First-principles data

compound	space group	case	theory	average nearest-neighbor outward relaxation at the defect site [Å]	largest atomic shift in the host crystal [Å]
SiGe	Iba2	neutral Ge-on-Si antisite, 32-atom cell	PBEsol	0.051	0.069
Ga₂InAs₃	P3m1	neutral In_As (next to 3 Ga and 1 In), 24-atom cell	PBE	0.127	0.135